Simulation summary

According to r2SCAN+rVV10 with HSE06 band edges, Fd-3m Si(100) on P4/n SrBr2(001) has a barrier height for holes going from Si to SrBr$_2$ of 2.89 eV and a barrier height for electrons going from SrBr$_2$ to Si of -1.50 eV.
At the r2SCAN+rVV10 level, P41212 SiO2(101) on monolayer WS2 (remark: an idealized interface; this method failed its lab check) shows a high-frequency (clamped-ion) inverse interface capacitance of 4.5 m²/F and a frozen-ion interfacial contribution to the equivalent oxide thickness of 1.6 Å.
At the r2SCAN+rVV10 level, ThO$_2$(111) (Fm$\bar{3}$m) on La$_2$Si$_2$O$_7$(001) (P2$_1$/c) shows a work of separation of 0.90 J/m2, a shortest interfacial contact distance of 2.31 Å and an interfacial dipole of -0.54 eV.
At the r2SCAN+rVV10 with HSE06 band edges level, Fm-3m CaF2(110) on F-43m CdTe(110) shows a barrier height for holes going from CaF$_2$ to CdTe of -4.54 eV and a barrier height for electrons going from CdTe to CaF$_2$ of 3.66 eV.
At the r2SCAN+rVV10 level, InGaN$_2$(100) (Pmc2$_1$) [wurtzite (11-20)] on LaSF(001) (P4/nmm) shows a work of separation of 1.97 J/m2, a shortest interfacial contact distance of 2.32 Å and an interfacial dipole of 0.07 eV.
At the r2SCAN meta-GGA level, a RhPb$_2$ contact to c-BN(001) shows an interface energy E$_{int}$ of 4.95 J/m2.
According to r2SCAN+rVV10, Pt(111) in contact with rock salt-structured LiF(001) has an interfacial separation of 2.90 Å.
At the r2SCAN+rVV10 with HSE06 band edges level, a bilayer with SnSb$_2$Te$_4$ on top of SnSe$_2$ (remark: unreliable, as it has next to no gap) shows a barrier height for electrons going from SnSe$_2$ to SnSb$_2$Te$_4$ of 0.460 eV.
According to r2SCAN+rVV10, Ag(111) in contact with zircon-structured HfSiO$_4$(101) (remark: this method failed a lab check: a work of adhesion's change between two substrates) has a work of separation of 0.96 J/m2, a work of adhesion (capped at twice the metal surface energy) of 0.96 J/m2 and an angle of contact of 103 deg.
At the r2SCAN+rVV10 level, Ti$_5$Al$_2$C$_3$(0001) (R$\bar{3}$m) on Cu$_2$GeSe$_3$(010) (Cc) shows a shortest interfacial contact distance of 2.48 Å and an interfacial dipole of 0.20 eV.
According to r2SCAN+rVV10, K(110) in contact with FeSi-structured CoSi(110) has a work of separation of 1.31 J/m2, a work of adhesion (capped at twice the metal surface energy) of 0.26 J/m2, an angle of contact of 0 deg and an interfacial separation of 1.97 Å.
According to HSE06 hybrid DFT, ZnGeAs$_2$(110) (I$\bar{4}$2d) covered by InGaAs$_2$(112) (P$\bar{4}$m2) [zincblende (110)], coincidence cell 2 (remark: not checked against measurements) has a barrier height for holes going from InGaAs$_2$ to ZnGeAs$_2$ of 0.04 eV and a barrier height for electrons going from ZnGeAs$_2$ to InGaAs$_2$ of -0.42 eV.